First-principles data

At the rSCAN level, orthorhombic NbSi (Cmcm) shows a density of states within about 0.2 eV of the Fermi energy of 0.512 states/eV per atom and a ⟨v_F⟩ of 5.434 10⁵ m/s.
According to HSE06, orthorhombic Nb2Pd (Fmmm) ((100) plane strained biaxially by +0.5%) has a density of states within about 0.2 eV of the Fermi energy of 0.550 states/eV per atom, a ⟨v_F⟩ of 6.261 10⁵ m/s, an E_strain of 0.417 meV per atom and an average in-plane normal stress (+ tensile, − compressive) of 0.801 GPa.
At the PBEsol level, hexagonal YNiGe (P6_3/mmc) shows a density of states within about 0.2 eV of the Fermi energy of 0.737 states/eV per atom, a G_Hill of 52.51 GPa, a Young's modulus (Voigt–Reuss–Hill average) of 135.4 GPa, an elastic constant C11 of 214.8 GPa, an elastic constant C12 of 95.18 GPa and an elastic constant C13 of 81.86 GPa.
At the PBEsol level, rhombohedral Cu5Mg (R32) shows a density of states within about 0.2 eV of the Fermi energy of 0.301 states/eV per atom, a direction-averaged Drude plasma frequency of 7.347 eV, an ab-plane unscreened plasma frequency of 7.160 eV, an intraband plasma frequency ω_p (E ∥ c) of 7.707 eV, a mean ρ_0 × λ over crystal directions of 8.683 10⁻¹⁶ Ω m² and a basal-plane ρλ of 9.054 10⁻¹⁶ Ω m².
According to AM05, HfMoN2 (Pnnm) has a density of states within about 0.2 eV of the Fermi energy of 0.420 states/eV per atom.
At the optB88-vdW level, trigonal IrRuCu2Al4 (P3m1) shows a density of states within about 0.2 eV of the Fermi energy of 0.446 states/eV per atom.
At the r2SCAN level, rhombohedral Mo4Pt (R-3m) shows a density of states within about 0.2 eV of the Fermi energy of 0.757 states/eV per atom, a direction-averaged Drude plasma frequency of 4.879 eV, an ab-plane unscreened plasma frequency of 4.621 eV, a mean ρ_0 × λ over crystal directions of 10.46 10⁻¹⁶ Ω m², a basal-plane ρλ of 11.14 10⁻¹⁶ Ω m² and a ρ_0 × λ (∥ c) of 9.337 10⁻¹⁶ Ω m².
According to HSE06, TiNbRu2 (P4/mmm) (+3.6% shear strain between [100] and [001]) has a density of states within about 0.2 eV of the Fermi energy of 0.537 states/eV per atom, a ⟨v_F⟩ of 4.802 10⁵ m/s, an E_strain of 6.134 meV per atom and a tangential stress of 3.659 GPa.
According to PBEsol, monoclinic VMoSi3Ge (Cm) ((100) plane strained biaxially by +3%) has a density of states within about 0.2 eV of the Fermi energy of 0.373 states/eV per atom, an E_strain of 29.12 meV per atom and an average in-plane normal stress (+ tensile, − compressive) of 11.09 GPa.
At the r2SCAN+SOC level, tetragonal PdPtB2 (I-4m2) (at 4.5 GPa) shows a density of states within about 0.2 eV of the Fermi energy of 0.154 states/eV per atom and a ⟨v_F⟩ of 5.914 10⁵ m/s.
According to r2SCAN, hexagonal dihafnium sulfide (P6_3/mmc) (+2.4% biaxial strain parallel to (10-10), zero out-of-plane strain) (remark: doubtful) has a density of states within about 0.2 eV of the Fermi energy of 0.479 states/eV per atom.
According to LDA, orthorhombic NiPSe (Pmn2_1) has a density of states within about 0.2 eV of the Fermi energy of 0.528 states/eV per atom.
According to HSE06, cubic Sc3Sb (Pm-3n) has a density of states within about 0.2 eV of the Fermi energy of 0.669 states/eV per atom.
At the HISS level, Zr2Cu2GaAl (P-6m2) shows a density of states within about 0.2 eV of the Fermi energy of 0.519 states/eV per atom.
At the PBEsol level, orthorhombic ordered Ta0.25Nb0.75Mo (Pmm2) shows a density of states within about 0.2 eV of the Fermi energy of 1.000 states/eV per atom, a G_Hill of 37.58 GPa, a Young's modulus (Voigt–Reuss–Hill average) of 106.8 GPa, a polycrystalline Poisson's ratio ν (Hill average) of 0.422, a longitudinal sound speed in the polycrystalline material of 5.136 km s⁻¹ and a transverse elastic wave velocity in the polycrystal of 1.891 km s⁻¹.
According to PBEsol, rhombohedral molybdenum sesquioxide (R-3c) ([11-20] axis strained by +1.5%, remaining dimensions unchanged) has a density of states within about 0.2 eV of the Fermi energy of 0.162 states/eV per atom, an E_strain of 3.068 meV per atom and a uniaxial stress (tension positive) of 6.214 GPa.
According to rMS-RPBEl, rhombohedral SrYB2O6 (R-3) (remark: doubtful: the average over energy may be far from the value at the Fermi level itself, and can even change the other way) has a density of states within about 0.2 eV of the Fermi energy of 0.828 states/eV per atom.
At the PBEsol level, cubic FeIr7 (Fm-3m) (at 5 GPa) (remark: not the ground state; doubtful) shows a density of states within about 0.2 eV of the Fermi energy of 1.089 states/eV per atom.
At the HSE06 level, cubic RuPdZn2 (Fm-3m) shows a density of states within about 0.2 eV of the Fermi energy of 0.527 states/eV per atom, a ⟨v_F⟩ of 6.518 10⁵ m/s, a G_Hill of 78.39 GPa, a Young's modulus (Voigt–Reuss–Hill average) of 204.5 GPa, an elastic constant C11 of 242.0 GPa and an elastic constant C12 of 140.6 GPa.
At the HSE12 level, Pt2Si (I4/mmm) (+2.4% biaxial strain in the (100) plane, other dimensions held) shows a density of states within about 0.2 eV of the Fermi energy of 0.196 states/eV per atom, a ⟨v_F⟩ of 13.39 10⁵ m/s, an E_strain of 26.08 meV per atom and an average in-plane normal stress (+ tensile, − compressive) of 10.46 GPa.
At the WC level, tetragonal Pt2CuIn (I4/mmm) shows a density of states within about 0.2 eV of the Fermi energy of 0.282 states/eV per atom and a ⟨v_F⟩ of 9.453 10⁵ m/s.
At the r2SCAN level, rhombohedral PtNi3 (R-3m) (+3% [1-100]/[0001] shear strain) shows a density of states within about 0.2 eV of the Fermi energy of 0.922 states/eV per atom, a ⟨v_F⟩ of 3.709 10⁵ m/s, a spin polarization around the Fermi energy of -66.17 %, a largest local magnetic moment (spin contribution) of 0.899 Bohr magnetons, an E_strain of 3.257 meV per atom and a tangential stress of 2.886 GPa.
At the HSE06 level, orthorhombic BaPdAgSnGe (Imm2) shows a density of states within about 0.2 eV of the Fermi energy of 0.418 states/eV per atom.
According to r2SCAN, tetragonal Pt2AgAu5 (I4/mmm) (-1% strain applied along the [110] axis) has a density of states within about 0.2 eV of the Fermi energy of 0.377 states/eV per atom, an E_strain of 0.209 meV per atom and a uniaxial stress (tension positive) of -0.426 GPa.